Simulation summary

According to r²SCAN, SrRhAl3 [P4/nmm] has a mean Bader charge (Sr) of 1.24 e, a mean Bader charge (Rh) of -2.46 e and a mean Bader charge (Al) of 0.41 e.
At the r²SCAN level, LaNiPtAl5 [Imm2] shows a mean Bader charge (La) of 1.50 e, a mean Bader charge (Ni) of -3.52 e, a mean Bader charge (Pt) of -4.29 e and a mean Bader charge (Al) of 1.26 e.
At the r2SCAN+rVV10 level, RbAg3Br4 [No. 121] shows a mean Bader charge (Rb) of 0.83 e, a mean Bader charge (Ag) of 0.49 e and a mean Bader charge (Br) of -0.57 e.
At the r2SCAN+rVV10 level, Y6BiAs2Se3 [No. 12] shows a mean Bader charge (Y) of 1.74 e, a mean Bader charge (Bi) of -1.71 e, a mean Bader charge (As) of -2.01 e and a mean Bader charge (Se) of -1.57 e.
At the r²SCAN level, ScMg3Zr2 [No. 12] shows a mean Bader charge (Mg) of 0.56 e and a mean Bader charge (Zr) of -1.13 e.
At the r2SCAN+rVV10 level, Rb2CaCdSb2 [No. 72] shows a mean Bader charge (Rb) of 0.73 e, a mean Bader charge (Ca) of 1.35 e, a mean Bader charge (Cd) of 0.24 e and a mean Bader charge (Sb) of -1.53 e.
At the r²SCAN level, SrGa2Al2 [I4/mmm] shows a mean Bader charge (Sr) of 1.35 e, a mean Bader charge (Ga) of -1.64 e and a mean Bader charge (Al) of 0.97 e.
At the r²SCAN level, Sc8CoGa3 [No. 186] shows a mean Bader charge (Sc) of 1.31 e, a mean Bader charge (Co) of -3.22 e and a mean Bader charge (Ga) of -2.43 e.